Simulation summary

With PBEsol ΔSCF on HSE06 geometries, we obtain for a Hf atom (bonded to 7 O at 1.98 to 2.68 Å and 1 H at 2.04 Å; bonded to the added H; 0.8 Å into the orthorhombic Hf0.5Zr0.5O2 from the interface) at an O vacancy with added H (charge +1; 0.8 Å into the orthorhombic Hf0.5Zr0.5O2 from the interface) in a stack of orthorhombic Hf0.5Zr0.5O2(100) film on an amorphous SiO2 substrate (remark: atoms' shifts narrowly missed their lab check; one small model of the interface; the alloy is an ordered stand-in; the frozen core made Hf's shifts 21% too large in test molecules) a core-level Hf 4f binding-energy shift (relative to the same atom without the defect) of 0.37 eV, an initial-state part of the Hf 4f shift (relative to the same atom without the defect) of 0.48 eV and a final-state (screening) part of the Hf 4f shift (relative to the same atom without the defect) of -0.11 eV.